Calculated properties

With r2SCAN with HSE06 band edges, we obtain for hydrogen in an interstitial position in AgZn3InS5 [P1, No. 1] (growth conditions giving the lowest defect formation energy) a defect formation energy ΔHD,q (q = +1, EF = EV) of 0.00 eV and a defect formation energy ΔHD,q (q = -1, EF = EV) of 3.88 eV.

With r2SCAN+rVV10, we obtain for the (01-11) face of HgGeTe [P3m1, No. 156] (top layer HgGe, then Te) a vacuum work function of 4.32 eV.